Calculated properties

Compound  Symmetry  Theory  Result
Mg6PdGa2  P-62m  DFT (r2SCAN)  electrons per atom (filled shells, Pd 4d) 9.7; band centre from the Fermi level (filled shells, Pd 4d) -3.43 eV; electrons per atom (filled shells, Ga 4s) 1.7; band centre from the Fermi level (filled shells, Ga 4s) -6.12 eV; electrons per atom (filled shells, Ga 4p) 3.3; band centre from the Fermi level (filled shells, Ga 4p) -2.55 eV
YFe4Si  Cmmm  DFT (r2SCAN)  electrons per atom (filled shells, Y 4d) 2.3; band centre from the Fermi level (filled shells, Y 4d) -2.55 eV; electrons per atom (filled shells, Fe 3d) 6.8; band centre from the Fermi level (filled shells, Fe 3d) -2.52 eV; electrons per atom (filled shells, Si 3p) 3.3; band centre from the Fermi level (filled shells, Si 3p) -3.80 eV